Relaxed structures from a DFT study of Zn on Al's site at the Al core of the 30° Shockley partial in AlP (F-43m)

They can include metastable forms and reference structures, such as a clean host or a free molecule. Learned potentials proposed many of the starting structures, and made any amorphous part.

The defect in the dipole's cell (Al287P288Zn, charge -1), relaxed in r2SCAN:
576
Lattice="20.7067 -18.9869 0.9243 19.6401 18.9869 -0.847 0 0 15.4947" pbc="T T T"
P 12.068 9.075 -0.365
Al 27.753 9.911 -0.299
P 16.6 5.918 -0.2
P 23.33 5.922 -0.163
Al 18.839 6.704 -0.166
Al 25.555 6.723 -0.218
P 18.822 9.077 -0.183
P 25.53 9.09 -0.223
Al 14.319 9.857 -0.25
Al 21.06 9.87 -0.175
P 14.345 12.237 -0.229
Al 16.596 13.024 -0.154
Al 23.31 13.042 -0.169
P 21.168 2.758 -0.085
Al 16.652 3.544 -0.133
Al 23.39 3.553 -0.106
P 21.072 12.241 -0.144
P 16.655 15.399 -0.071
P 23.354 15.411 -0.095
Al 14.547 0.388 0.03
Al 21.293 0.389 0.034
Al 18.911 16.202 -0.044
P 12.33 -0.4 0.089
Al 25.957 -2.768 0.229
Al 12.474 -2.758 0.254
P 28.298 -6.712 0.371
P 30.566 -3.476 0.373
Al 10.314 -5.883 0.452
Al 30.541 -5.879 0.461
P 10.256 -3.515 0.457
P 8.102 -6.721 0.58
Al 5.957 -2.768 0.696
Al 32.851 -2.757 0.754
P 6.13 -0.399 0.834
Al 3.919 0.399 0.913
P 39.78 -0.409 1.034
P 33.094 -0.413 1.068
Al 37.573 0.396 1.081
P 4.1 2.773 1.154
Al 6.377 3.539 1.224
P 6.423 5.922 1.319
Al 33.336 3.648 1.384
P 33.368 5.999 1.44
Zn 31.115 0.641 1.492
Al 8.687 6.67 1.491
P 10.999 2.697 1.606
P 31.128 2.926 1.587
P 13.21 5.9 1.646
Al 28.889 6.775 1.603
P 28.874 9.129 1.62
Al 10.942 9.883 1.551
Al 13.24 3.516 1.72
P 26.678 5.941 1.715
Al 15.455 6.693 1.723
P 15.449 9.071 1.698
Al 24.409 9.875 1.722
P 17.8 2.759 1.821
P 24.513 2.758 1.837
Al 20.03 3.547 1.838
Al 26.719 3.574 1.761
P 19.97 5.917 1.778
Al 22.202 6.709 1.77
P 22.178 9.078 1.759
Al 17.694 9.86 1.751
P 17.714 12.235 1.782
P 24.409 12.239 1.757
Al 19.959 13.031 1.801
P 20.013 15.404 1.881
Al 22.261 16.214 1.862
P 15.716 -0.4 1.969
P 22.441 -0.406 1.977
P 29.13 -0.39 1.989
Al 17.932 0.391 1.953
Al 24.661 0.39 1.958
P 18.09 -16.216 2.114
Al 20.33 -15.417 2.083
P 20.336 -3.558 2.098
Al 15.83 -2.766 2.108
Al 22.568 -2.775 2.108
Al 11.193 0.344 2.055
P 20.394 -13.043 2.161
Al 22.639 -12.255 2.173
Al 15.956 -12.22 2.211
P 15.951 -9.858 2.238
P 22.659 -9.88 2.199
Al 18.183 -9.077 2.197
Al 24.907 -9.102 2.243
P 18.159 -6.71 2.178
P 24.899 -6.725 2.217
Al 13.668 -5.923 2.245
Al 20.391 -5.927 2.167
P 13.614 -3.562 2.183
P 27.112 -3.56 2.2
Al 29.352 -2.734 2.247
Al 27.144 -5.937 2.285
P 29.41 -9.919 2.379
Al 11.465 -9.069 2.35
P 11.441 -6.708 2.362
P 31.666 -6.707 2.428
Al 6.997 -5.942 2.54
Al 9.225 -2.745 2.506
Al 33.926 -5.951 2.623
P 7.012 -3.59 2.617
P 33.973 -3.571 2.701
Al 36.244 -2.787 2.793
P 2.774 -0.396 2.843
Al 7.227 0.389 2.831
Al 0.559 0.399 2.901
P 36.419 -0.411 2.993
Al 34.222 0.423 3
P 9.307 -0.503 3.083
P 7.491 2.754 3.176
P 34.4 2.784 3.291
Al 32.244 6.763 3.39
Al 9.791 3.437 3.477
Al 29.994 3.669 3.504
P 9.811 5.847 3.46
P 30.004 6.015 3.534
P 12.066 9.069 3.51
Al 12.055 6.672 3.56
P 25.527 9.086 3.65
Al 14.315 9.857 3.624
Al 27.752 9.894 3.571
P 14.339 12.241 3.646
P 14.419 2.742 3.687
P 27.826 2.786 3.709
Al 16.652 3.541 3.741
P 16.598 5.913 3.673
P 23.327 5.92 3.707
Al 18.838 6.7 3.708
Al 25.55 6.723 3.654
P 18.819 9.072 3.691
Al 21.058 9.865 3.699
P 21.067 12.236 3.731
Al 16.592 13.024 3.718
Al 23.304 13.036 3.707
Al 27.958 0.424 3.849
P 21.165 2.756 3.783
Al 23.383 3.553 3.763
P 16.646 15.401 3.801
P 23.341 15.406 3.786
Al 18.901 16.204 3.826
P 19.086 -0.403 3.893
P 25.765 -0.41 3.929
Al 14.623 0.374 3.922
Al 21.299 0.387 3.891
P 21.433 -16.212 4.012
Al 23.689 -15.423 4.023
P 16.977 -3.562 4.041
Al 19.198 -2.77 4.021
P 12.432 -0.425 3.995
Al 16.993 -15.411 4.062
P 17.045 -13.038 4.136
P 23.753 -13.046 4.109
Al 19.282 -12.248 4.104
P 19.295 -9.876 4.131
Al 21.535 -9.091 4.132
P 21.519 -6.719 4.112
Al 17.03 -5.927 4.112
Al 23.76 -5.94 4.14
P 23.709 -3.566 4.067
Al 12.516 -2.784 4.143
Al 25.947 -2.778 4.103
Al 26.009 -12.271 4.176
P 26.034 -9.888 4.194
Al 14.827 -9.082 4.183
P 14.804 -6.721 4.167
P 28.293 -6.715 4.248
P 12.597 -9.872 4.26
Al 28.286 -9.108 4.295
Al 10.348 -5.974 4.349
Al 30.539 -5.896 4.338
P 30.552 -3.491 4.25
P 10.327 -3.632 4.392
P 8.108 -6.741 4.455
Al 5.938 -2.769 4.578
Al 32.829 -2.785 4.63
P 6.06 -0.397 4.751
Al 3.867 0.404 4.818
P 33.067 -0.399 4.941
P 39.747 -0.405 4.891
Al 37.534 0.401 4.946
P 4.088 2.776 5.04
Al 6.364 3.543 5.107
P 6.418 5.923 5.202
Al 33.357 3.632 5.258
P 33.354 5.983 5.315
Al 31.081 0.644 5.421
Al 8.683 6.668 5.364
Al 10.941 9.88 5.425
P 10.976 2.652 5.476
P 31.108 2.933 5.458
P 13.2 5.878 5.518
Al 28.877 6.771 5.481
P 28.873 9.119 5.492
Al 13.231 3.487 5.589
Al 26.7 3.577 5.64
P 26.666 5.939 5.588
Al 15.447 6.681 5.595
Al 22.203 6.705 5.645
P 15.444 9.062 5.569
P 22.174 9.072 5.633
Al 17.69 9.854 5.624
Al 24.406 9.862 5.598
P 24.399 12.225 5.631
P 17.812 2.759 5.692
P 24.497 2.758 5.709
Al 20.039 3.547 5.712
P 19.973 5.916 5.651
P 17.709 12.229 5.652
Al 19.952 13.025 5.674
Al 22.239 16.21 5.736
P 15.795 -0.412 5.842
P 22.41 -0.412 5.849
P 29.087 -0.401 5.845
Al 17.987 0.393 5.828
Al 24.616 0.391 5.836
P 19.998 15.398 5.75
Al 11.169 0.292 5.894
P 18.076 -16.214 5.989
Al 20.32 -15.417 5.957
P 20.388 -13.043 6.035
Al 22.634 -12.255 6.047
Al 20.386 -5.931 6.041
P 20.33 -3.563 5.972
Al 15.868 -2.779 5.982
Al 22.559 -2.779 5.983
Al 15.947 -12.23 6.086
P 15.944 -9.867 6.113
P 22.656 -9.879 6.074
Al 18.177 -9.083 6.071
Al 24.904 -9.103 6.123
P 18.154 -6.716 6.053
P 24.897 -6.723 6.094
Al 13.693 -5.954 6.119
P 13.665 -3.595 6.054
P 27.107 -3.554 6.079
Al 29.358 -2.77 6.142
Al 11.483 -9.136 6.223
P 11.487 -6.797 6.233
Al 27.142 -5.937 6.164
P 29.408 -9.921 6.254
P 31.665 -6.71 6.304
Al 6.989 -5.976 6.41
Al 9.22 -2.906 6.382
Al 33.921 -5.941 6.497
P 6.982 -3.623 6.493
P 33.958 -3.553 6.584
Al 36.234 -2.785 6.666
P 2.716 -0.4 6.721
Al 0.518 0.404 6.766
Al 7.094 0.386 6.758
P 36.38 -0.406 6.862
Al 34.177 0.429 6.97
P 9.197 -0.606 7.062
P 7.496 2.734 7.053
P 34.381 2.792 7.186
P 9.811 5.843 7.331
Al 32.243 6.745 7.283
Al 9.805 3.437 7.351
Al 29.973 3.665 7.43
P 29.996 6.009 7.4
Al 12.056 6.671 7.43
P 12.065 9.067 7.382
Al 27.749 9.88 7.446
P 16.602 5.915 7.544
Al 25.55 6.713 7.537
P 25.524 9.076 7.526
Al 14.314 9.855 7.493
P 14.339 12.238 7.511
P 14.432 2.745 7.553
P 27.805 2.783 7.575
Al 16.664 3.543 7.609
Al 23.388 3.55 7.649
P 23.326 5.917 7.584
Al 18.841 6.701 7.581
P 18.818 9.072 7.564
Al 21.057 9.863 7.573
P 21.061 12.232 7.604
Al 16.591 13.022 7.588
Al 23.297 13.028 7.58
Al 27.92 0.426 7.742
P 21.169 2.755 7.663
P 16.643 15.397 7.667
P 23.32 15.395 7.655
Al 18.894 16.202 7.697
P 12.505 -0.45 7.77
P 19.095 -0.404 7.789
P 25.731 -0.41 7.783
Al 14.673 0.381 7.752
Al 21.305 0.387 7.784
P 21.421 -16.21 7.886
Al 16.98 -15.41 7.941
Al 23.677 -15.417 7.903
P 16.988 -3.566 7.929
P 23.7 -3.568 7.942
Al 19.206 -2.772 7.903
P 17.037 -13.038 8.014
P 23.747 -13.042 7.985
Al 19.275 -12.248 7.979
P 19.289 -9.876 8.007
Al 21.529 -9.092 8.007
P 21.513 -6.72 7.987
Al 17.035 -5.932 7.994
Al 23.754 -5.94 8.016
Al 12.555 -2.815 7.992
Al 25.936 -2.775 7.984
Al 26.007 -12.278 8.061
P 26.033 -9.893 8.073
Al 14.827 -9.092 8.065
P 14.812 -6.73 8.054
P 28.292 -6.716 8.123
P 30.558 -3.492 8.134
P 12.601 -9.892 8.153
Al 28.284 -9.11 8.17
Al 10.372 -6.078 8.191
Al 30.539 -5.895 8.214
P 10.401 -3.761 8.197
P 8.108 -6.758 8.325
Al 5.907 -2.776 8.451
Al 32.829 -2.729 8.526
P 5.958 -0.405 8.655
Al 3.792 0.414 8.695
P 39.737 -0.407 8.758
Al 37.534 0.4 8.805
P 32.974 -0.358 8.864
P 4.083 2.778 8.914
Al 6.378 3.509 8.999
P 6.422 5.898 9.082
Al 33.309 3.625 9.16
P 33.352 5.981 9.207
Al 8.684 6.662 9.24
P 11.033 2.697 9.342
P 31.08 2.924 9.325
Al 10.941 9.88 9.299
P 9.265 -0.613 9.369
P 13.217 5.907 9.389
Al 28.881 6.769 9.36
P 15.449 9.073 9.441
P 28.874 9.119 9.367
Al 13.268 3.527 9.458
Al 26.723 3.563 9.541
P 19.973 5.917 9.526
P 26.673 5.93 9.467
Al 15.461 6.696 9.467
Al 22.205 6.707 9.521
P 22.177 9.075 9.507
Al 17.694 9.86 9.497
Al 24.41 9.869 9.472
P 17.707 12.233 9.526
P 24.407 12.233 9.501
Al 19.95 13.027 9.548
P 17.81 2.76 9.568
P 24.511 2.756 9.593
Al 20.038 3.547 9.588
P 19.99 15.398 9.623
Al 22.23 16.207 9.609
P 15.764 -0.405 9.725
P 22.424 -0.409 9.739
P 29 -0.425 9.65
Al 11.381 0.352 9.668
Al 17.968 0.393 9.711
Al 24.637 0.389 9.726
Al 20.311 -15.413 9.831
P 18.071 -16.215 9.859
P 20.383 -13.041 9.908
Al 22.629 -12.254 9.923
P 22.652 -9.88 9.948
P 18.155 -6.715 9.936
Al 20.387 -5.93 9.92
P 13.661 -3.586 9.937
P 20.332 -3.561 9.856
Al 15.865 -2.772 9.859
Al 22.562 -2.777 9.864
Al 31.055 0.65 9.927
Al 15.941 -12.231 9.968
P 15.943 -9.867 9.997
Al 18.176 -9.082 9.95
Al 24.9 -9.105 9.997
P 24.891 -6.728 9.967
Al 13.69 -5.948 9.996
Al 27.135 -5.942 10.038
P 27.092 -3.568 9.952
Al 29.329 -2.749 10
P 29.409 -9.926 10.126
Al 11.483 -9.131 10.112
P 11.484 -6.791 10.127
Al 9.258 -2.904 10.073
P 31.668 -6.71 10.178
Al 6.998 -5.958 10.279
P 7.01 -3.6 10.345
Al 33.926 -5.946 10.365
P 33.978 -3.567 10.442
Al 36.25 -2.785 10.54
Al 7.304 0.311 10.539
P 2.676 -0.405 10.597
Al 0.491 0.408 10.643
P 36.445 -0.415 10.731
Al 34.234 0.371 10.805
P 7.557 2.681 10.92
P 34.385 2.757 11.052
Al 9.838 3.439 11.229
P 9.821 5.846 11.201
Al 32.24 6.768 11.166
Al 30.033 3.691 11.31
P 29.997 6.037 11.287
Al 12.063 6.679 11.304
P 12.068 9.073 11.256
Al 27.753 9.895 11.318
P 14.428 2.756 11.431
P 16.603 5.919 11.419
Al 25.555 6.719 11.409
P 18.821 9.076 11.438
P 25.529 9.084 11.399
Al 14.318 9.859 11.368
Al 21.059 9.867 11.446
P 14.342 12.238 11.386
Al 23.303 13.037 11.45
P 21.168 2.756 11.539
P 27.861 2.761 11.46
Al 16.662 3.546 11.485
Al 23.39 3.55 11.523
P 23.33 5.919 11.459
Al 18.842 6.704 11.455
P 21.066 12.238 11.476
Al 16.593 13.024 11.466
P 16.648 15.399 11.549
P 23.339 15.404 11.517
Al 14.611 0.388 11.631
Al 27.973 0.377 11.631
Al 18.9 16.204 11.578
P 12.415 -0.42 11.673
P 19.081 -0.4 11.67
P 25.756 -0.409 11.682
Al 21.299 0.388 11.663
P 21.417 -16.207 11.756
Al 16.97 -15.418 11.814
Al 23.676 -15.415 11.776
P 16.976 -3.556 11.811
P 23.705 -3.567 11.819
Al 19.198 -2.768 11.782
P 17.04 -13.044 11.888
P 23.748 -13.04 11.857
Al 19.275 -12.25 11.855
Al 26.01 -12.278 11.93
P 19.292 -9.878 11.883
P 26.036 -9.892 11.943
Al 14.826 -9.076 11.944
Al 21.531 -9.091 11.883
P 14.804 -6.713 11.937
P 21.516 -6.719 11.863
Al 17.029 -5.923 11.872
Al 23.757 -5.938 11.891
Al 12.519 -2.786 11.855
Al 25.941 -2.773 11.861
P 12.599 -9.866 12.047
Al 28.288 -9.106 12.042
P 28.299 -6.711 11.994
Al 10.35 -5.975 12.049
P 10.335 -3.631 12.031
P 30.572 -3.469 11.99
Al 30.543 -5.876 12.083
P 8.111 -6.738 12.195
Al 5.932 -2.759 12.315
Al 32.867 -2.761 12.386
P 6.017 -0.39 12.432
Al 3.833 0.406 12.518
Al 31.13 0.649 12.536
P 39.756 -0.407 12.656
Al 37.552 0.398 12.696
P 33.198 -0.432 12.772
P 4.097 2.773 12.773
Al 6.397 3.496 12.848
P 6.429 5.891 12.94
Al 33.341 3.63 13.018
P 33.366 5.987 13.074
Al 8.688 6.663 13.109
P 11.028 2.71 13.226
P 31.134 2.907 13.221
Al 28.883 6.788 13.237
P 28.872 9.141 13.247
Al 10.941 9.884 13.171
P 9.12 -0.532 13.313
Al 13.258 3.531 13.338
P 13.218 5.911 13.265
P 26.678 5.934 13.338
Al 15.461 6.699 13.342
P 15.452 9.076 13.316
Al 24.41 9.873 13.344
P 17.802 2.761 13.444
Al 26.735 3.562 13.387
P 19.972 5.917 13.4
Al 22.204 6.708 13.394
P 22.178 9.077 13.38
Al 17.697 9.863 13.372
P 17.715 12.237 13.401
P 24.406 12.236 13.373
Al 19.959 13.033 13.422
P 24.518 2.759 13.463
Al 20.033 3.547 13.462
P 20.012 15.405 13.499
Al 22.259 16.213 13.48
P 15.712 -0.394 13.606
P 22.43 -0.406 13.615
P 29.205 -0.349 13.57
Al 11.22 0.346 13.578
Al 17.932 0.393 13.586
Al 24.647 0.391 13.603
P 18.076 -16.214 13.732
Al 20.316 -15.415 13.705
P 20.332 -3.558 13.729
Al 15.834 -2.761 13.735
Al 22.563 -2.774 13.737
P 20.39 -13.041 13.782
Al 22.635 -12.252 13.796
Al 15.95 -12.224 13.839
P 22.66 -9.876 13.821
Al 18.18 -9.078 13.823
P 18.156 -6.71 13.808
P 24.905 -6.717 13.838
Al 20.389 -5.927 13.793
P 13.618 -3.553 13.816
P 27.128 -3.542 13.82
P 15.949 -9.86 13.869
Al 24.908 -9.096 13.867
Al 13.669 -5.917 13.872
Al 27.151 -5.923 13.907
Al 29.371 -2.704 13.865
P 29.41 -9.925 13.998
Al 11.465 -9.065 13.988
P 11.444 -6.706 14.005
P 31.666 -6.705 14.049
Al 9.204 -2.754 13.952
Al 6.994 -5.949 14.149
Al 33.929 -5.956 14.244
P 7.004 -3.6 14.214
P 33.983 -3.584 14.326
Al 36.249 -2.784 14.419
Al 7.268 0.362 14.374
P 2.756 -0.398 14.47
Al 0.549 0.401 14.524
P 36.464 -0.415 14.628
Al 34.27 0.413 14.708
P 7.53 2.721 14.803
P 34.409 2.786 14.929
Al 32.242 6.776 15.022
Al 9.819 3.451 15.098
P 9.818 5.856 15.078
P 30.007 6.014 15.148
Al 30.024 3.659 15.166
Al 12.061 6.68 15.18
P 14.416 2.756 15.309
P 27.846 2.782 15.331
P 19.074 -0.4 15.532
P 25.813 -0.399 15.54
Al 28.034 0.419 15.49
P 21.431 -16.21 15.627
Al 23.69 -15.422 15.64
Al 19.191 -2.767 15.65
Al 16.992 -15.409 15.69
P 23.755 -13.045 15.728
Al 19.285 -12.246 15.727
P 21.524 -6.715 15.734
Al 17.025 -5.92 15.74
P 16.967 -3.554 15.675
P 23.718 -3.56 15.688
P 17.052 -13.036 15.76
Al 26.014 -12.277 15.79
P 19.3 -9.873 15.754
P 26.037 -9.891 15.811
Al 14.824 -9.07 15.81
Al 21.538 -9.088 15.755
P 14.797 -6.707 15.8
Al 23.764 -5.933 15.76
P 12.592 -9.852 15.9
Al 28.289 -9.106 15.913
